First-principles data

According to r2SCAN+rVV10, YAlO₃(001) grown on Au₂O₃(010) has a work of separation per unit area of 2.50 J/m^2, a minimum interfacial distance of 1.99 Å and an interface dipole Δ of -0.27 eV. At the r2SCAN+rVV10 level, NiAs(10-10) grown on GaAs(110) (remark: this method failed a lab check: work of separation) shows a work of separation per unit area of 0.79 J/m^2.